With r2SCAN+rVV10, we obtain for Gd–Ge co-doped polar o-phase Hf0.5Zr0.5O2 (Pca2_1) with Gd on 6.25% and Ge on 3.12% of cation sites, compensated by vacancies on 1.56% of O sites (zero stress, single Zr15Hf14Gd2GeO63 SQS, single domain, axis 1 ∥ long axis, axis 3 ∥ P (fluorite reference)) (remark: not checked against measurements) a piezoelectric constant d31 of -2.1 pm/V, a piezoelectric constant d32 of -2.4 pm/V, a piezoelectric constant d15 of 1.0 pm/V and a piezoelectric constant d24 of 11.7 pm/V. With r2SCAN+rVV10, we obtain for polar orthorhombic (Pca21) Hf0.5Zr0.5O2 with Y on 6.25% of the cation sites and P on 6.25% of the cation sites (zero stress, single Hf14Zr14Y2P2O64 SQS, single domain, axis 1 ∥ long axis, axis 3 ∥ P (fluorite reference)) (remark: not checked against measurements) a piezoelectric constant d31 of -2.3 pm/V, a piezoelectric constant d32 of -3.8 pm/V, a piezoelectric constant d15 of 0.2 pm/V and a piezoelectric constant d24 of 9.5 pm/V.